Simulation summary

Task: estimate the HSE06 result for a substitutional Cl impurity at the F site in cubic potassium copper trifluoride (8.33% Cl) (remark: doubtful: the cells may differ in a second way, such as a distortion that only some of them made, so their differences needn't come from the stated change).
Answer: N(E) within ~0.4 eV of E_F 0.171 states/eV per atom

Task: estimate the r2SCAN result for the (001) surface of Sr3Au2Sn2 (C2/m) (22.7 Å film).
Answer: work function 3.34 eV

Task: estimate the r2SCAN result for a substitutional Se impurity at the S site (next to 1 Cd and 3 Hg) in MgCdHg₃S₅ (R3m) (1 in 20).
Answer: calculated widest DOS gap near the Fermi level E_F 0.463 eV and calculated gap between the highest occupied and lowest unoccupied levels 0.463 eV

Task: estimate the PBEsol result for La₂TaN₃O (Immm) (remark: doubtful: the gap is so narrow that the bands may be inverted).
Answer: CBM effective mass 0.26 m0

Q: What does PBEsol give for a neutral Co-on-Al antisite (next to 6 Al, 6 Co and 2 Ir) in IrCo4Al5 (Cmmm) (40-atom cell)?
A: The N(E) within ~0.4 eV of E_F is 0.540 states/eV per atom, the spin polarization around the Fermi energy is -11.30 %, the cell spin magnetic moment is 2.786 Bohr magnetons and the highest spin magnetic moment among all atomic sites is 1.503 Bohr magnetons.

Task: estimate the N12-SX result for a (001)-oriented surface of Ba₄PbAt₄ (C2/m) (10.6 Å film).
Answer: EA 2.34 eV

Q: What does r2SCAN give for Y2FeGa6 (Fm-3m)?
A: The mean atomic volume is 18.1 Å3/atom.

Task: estimate the MACE-MPA-0 (machine-learned potential) result for PbAgBi (Cmc2₁).
Answer: mean atomic volume 29.1 Å3/atom

Task: estimate the r2SCAN result for a neutral Mn-on-Ag antisite defect in AgMnBr₃ (C2/m) (30-atom cell, from the pure elements) (remark: doubtful: it includes the strain energy of another functional's geometry).
Answer: formation energy 0.30 eV

Task: estimate the r2SCAN result for Hf₂TiIrO₈ (Cmm2).
Answer: E_form -2.86 eV/atom

Task: estimate the vdW-DF3-opt1 result for Ca₂RhPd₃Ge₄ (P4̄m2).
Answer: N(E) within ~0.4 eV of E_F 0.450 states/eV per atom, polycrystalline shear modulus in the Voigt-Reuss-Hill approximation 35.67 GPa, Young's modulus (Voigt–Reuss–Hill average) 96.54 GPa, elastic stiffness coefficient c11 143.0 GPa, elastic stiffness coefficient c12 74.33 GPa and elastic stiffness coefficient c13 101.7 GPa

Task: estimate the r²SCAN+SOC result for a neutral Zr-on-Pd antisite defect in ZrPdIn₂ (P4/mmm) (32-atom cell, from the pure elements).
Answer: formation energy 1.58 eV

Q: What does r²SCAN+D3(BJ)-ATM give for a substitutional H impurity at the O site (5-fold site) in γ-Ba₄Ta₂O₉ (P6₃/m) (1 in 18)?
A: The substitution energy E_sub is 5.49 eV.

Task: estimate the PBEsol result for a substitutional P impurity at the Sb site in Ti₃Sb (Pm3̄n) (1 in 8).
Answer: substitution energy E_sub -0.83 eV

Q: What does r2SCAN give for a neutral vacancy on the Sc sublattice (site 2 of 3) in Sc₅TiAs₆ (C2/m) (36-atom cell, from the pure elements) (remark: doubtful)?
A: The formation energy is 4.49 eV.

Q: What does HSE06 give for a neutral vacancy on the Ga sublattice (6-fold site) in Sr₃Ni₃Ga₄ (R3m) (30-atom cell) (remark: doubtful: the average over energy may be far from the value at the Fermi level itself, and can even change the other way)?
A: The N(E) within ~0.4 eV of E_F is 0.384 states/eV per atom.

Q: What does PBEsol give for a substitutional Hf impurity at the Ta site in TaMnPt₂ (P4/mmm) (1 in 8)?
A: The substitution energy E_sub is -0.92 eV.

Q: What does LDA give for a (001)-oriented surface of Nb₅Ru₆Pd (Immm) (12.7 Å film)?
A: The N(E) within ~0.2 eV of E_F is 0.778 states/eV per atom.

Q: What does LDA give for a substitutional Ir impurity at the Co site (site 4 of 5) in Co₅Pt₇ (Cm) (1 in 15) (remark: doubtful: it includes the strain energy of another functional's geometry)?
A: The substitution energy E_sub is 0.19 eV.

Task: estimate the PBEsol result for BaSbP₂ (C2/m).
Answer: N(E) within ~0.4 eV of E_F 0.152 states/eV per atom

Task: estimate the WC result for SrMg6Al2 (P4/mmm).
Answer: N(E) within ~0.4 eV of E_F 0.450 states/eV per atom

Task: estimate the HSE06 result for RhPt₃ (R3̄m).
Answer: calculated E_gap 0.00 eV

Q: What does HSE06 give for W substituting for Nb in YNb2Al4 (I4/mmm) (1 in 8)?
A: The substitution energy E_sub is 0.53 eV.

Task: estimate the r2SCAN result for a (110)-oriented surface of TiRuPtAl (P4mm) (6.6 Å film).
Answer: work function 4.75 eV